According to DFT-r2SCAN, B3SbN2As2 (P3m1) (on the lattice of B3AlN2As2) has a computed band gap of 0.0 eV.

According to MACE-MPA-0+D3(BJ) (machine-learned potential), orthorhombic CuBiOCl2 (Cmcm, No. 63) has a mean atomic volume of 18 A^3/atom.

At the DFT-PBEsol level, MgFeO2 (R-3m) (+1.6% biaxial strain in the (0001) plane) shows a magnetization M of 1.0 μ_B/atom.

According to B3LYP, Ge2SeTe (R-3m) (at 1 GPa) has a computed Eg^dir of 1.065 eV.